Task: estimate the r2SCAN result for DyPdSn in Pnma.
Answer: energy of formation -0.99 eV per atom

Task: estimate the r2SCAN+rVV10 result for Sr₂CuSn₆ in Amm2, no. 38.
Answer: shear modulus 30 GPa and Young's modulus 75 GPa

Q: What does r2SCAN give for Ce₂Co₁₂Si₇ in P-6, no. 174?
A: The shear modulus is 82 GPa and the Young's modulus is 214 GPa.

Q: What does r2SCAN give for CrSI in Pmmn, no. 59 (remark: the magnetic order is undecided)?
A: The largest atomic moment is 2.81 μB, the magnetisation is 0.43 T and the lead of parallel spins over the best other order is 0.0 meV per magnetic atom.

Task: estimate the PBE0 result for Li₁₀Zn₄O₉ in P4₂/nmc, no. 137.
Answer: calculated least direct gap 4.88 eV, density 3.64 g/cm³ and energy above competing phases -4 meV/atom

Q: What does r2SCAN+rVV10 give for Sr₂CuO₂Cl in R-3m, no. 166?
A: The density is 4.05 g/cm³, the energy above competing phases is 30 meV/atom and the cohesive energy is 4.92 eV/atom.

Task: estimate the HSE06 result for Ge₃TeSe₂ in C2/m, no. 12.
Answer: calculated least direct gap 0.33 eV and calculated band gap with spin-orbit coupling 0.08 eV

Task: estimate the a search for surface states (r2SCAN) result for Ti₂ON₂ in P1, no. 1 (remark: may differ on a face or cut of like energy; a learned potential puts a cut that couldn't be used 0.44 J/m² lower).
Answer: calculated reach of empty surface states into the gap 0.00 eV, calculated reach of filled surface states into the gap 0.71 eV and calculated part of the gap that surface states fill 0.71 eV

Q: What does r2SCAN give for a (0001)-oriented surface of Rh₄C in R-3m, no. 166?
A: The work function is 5.70 eV.

Q: What does r2SCAN give for Ru2Be2Ga in I4/mmm?
A: The energy of formation is -0.22 eV per atom.

Task: estimate the r2SCAN result for the (112) surface of ZrZnGe2 in P4/nmm.
Answer: work function 4.40 eV

Task: estimate the r2SCAN result for B33 HfPt.
Answer: density 16.72 g/cm³, energy above competing phases -141 meV/atom, cohesive energy 7.28 eV/atom and states at Fermi level 0.40 per eV per atom

Q: What does r2SCAN give for Dy₃Ni₃Ga₈ in Immm, no. 71?
A: The volume is 16.8 Å³ per atom.

Q: What does r2SCAN give for a (301)-oriented surface of FeIr₈ in I4/mmm, no. 139?
A: The adsorption energy of H by r2SCAN is -0.60 eV, the adsorption energy of O by r2SCAN is 0.29 eV and the adsorption energy of H less that of O by r2SCAN is -0.89 eV.

Task: estimate the PBEsol result for a (031)-oriented surface of Pt₃Si in Pnma, no. 62.
Answer: work function 5.34 eV

Task: estimate the PBEsol result for the (110) surface of AlTa2O6 in P42/mnm.
Answer: surface energy 0.81 J/m²

Task: estimate the a search for surface states (r2SCAN) result for lanthanum stannate (La₂Sn₂O₇) in Fd-3m, no. 227 (remark: a learned potential puts a cut that couldn't be used 0.37 J/m² lower).
Answer: calculated reach of empty surface states into the gap 0.66 eV, calculated reach of filled surface states into the gap 1.36 eV and calculated part of the gap that surface states fill 2.02 eV

Q: What does LDA give for Ti3Ru in Immm?
A: The energy of formation is -0.40 eV per atom.

Task: estimate the r2SCAN result for ScB3O6 in C2.
Answer: shear modulus 25.8 GPa and Young's modulus 69.7 GPa

Q: What does r2SCAN give for a (170)-oriented surface of MgPtAl₂ in Cmcm, no. 63?
A: The surface energy is 1.23 J/m².

Task: estimate the r2SCAN result for BaNi₂Al₃ in P6/mmm, no. 191.
Answer: density 5.09 g/cm³, energy above competing phases 218 meV/atom, cohesive energy 4.01 eV/atom and states at Fermi level 0.45 per eV per atom

Q: What does r2SCAN+rVV10 give for the (110) surface of Ag8Cd3AuGe4Te12Se4 in Cm?
A: The surface energy is 0.45 J/m².

Task: estimate the r2SCAN+rVV10 result for the (210) surface of SnTe3 in P4/mmm.
Answer: surface energy 0.33 J/m²

Task: estimate the r2SCAN+rVV10, against HSE06's band edges result for the Mg_Ga defect in defect chalcopyrite zinc gallium selenide.
Answer: defect's deepest level, from the nearer band edge 0.51 eV, defect's acceptor level, above the valence-band top 0.51 eV, defect's classical barrier to capture 1.41 eV and peak energy of the acceptor's emission 1.60 eV